Simulation summary

Q: What does r2SCAN give for migration of the oxygen interstitial in MoN in No. 62 (resting state O_N plus kicked-out N, rate-limiting saddle of three-dimensional migration, CN = 1 N, off-lattice host N)?
A: The closest O-N contact is 1.35 Å and the O offset from the closest perfect-lattice N position (a vacancy) is 0.71 Å.